First-principles data

Cs2Pb2Cl5F (space group Amm2); PBEsol+D3(BJ) (remark: doubtful: it includes the strain energy of another functional's geometry); alloy formation enthalpy from the Amm2 parent compounds CsPbF$_{3}$ and CsPbCl$_{3}$ -1.282 meV per atom
B2 MgTl (space group No. 221), Sn-for-Tl substitution, x_Sn = 25%; DFT (LDA); DOS near E$_{F}$ (about ±0.4 eV) 0.418 states/eV per atom